Computed values

Calculations on Hf5C4N [Immm] (pair: C N) with a learned potential yield a minimum MLIP antisite pair formation energy (cells relaxed with the MLIP, not with DFT) of 0.02 eV and a lowest alternative site-ordering energy with the crystal as zero, by MLIP on cells optimised with the MLIP and not DFT (smallest cells, or any cell when clearly below zero) of -2 meV per atom.

Calculations on KSrTa2O6 [P4/mmm] (pair: K Sr) with a learned potential yield a minimum MLIP antisite pair formation energy (cells relaxed with the MLIP, not with DFT) of 0.12 eV and a lowest alternative site-ordering energy with the crystal as zero, by MLIP on cells optimised with the MLIP and not DFT (smallest cells, or any cell when clearly below zero) of 1 meV per atom.